{"formula": "HfTaN", "sg": "Pmn21", "xc": "MACE-MPA-0 (machine-learned potential)", "lowest optical phonon at the zone centre (negative if imaginary) [cm⁻¹]": 51.70}
{"formula": "CaZn₃O₄", "sg": "P4̄m2, no. 115", "xc": "BLYP", "lowest optical phonon at the zone centre (negative if imaginary) [cm⁻¹]": 100.1}
{"formula": "Pb4GeS4Se", "sg": "R3m", "xc": "SevenNet-l3i5 (machine-learned potential)", "lowest optical phonon at the zone centre (negative if imaginary) [cm⁻¹]": -58.57}
{"formula": "Ag₂GeTe₂S", "sg": "Cmc2₁, no. 36", "case": "at a pressure of 3 GPa", "xc": "PBEsol", "lowest optical phonon at the zone centre (negative if imaginary) [cm⁻¹]": 17.76}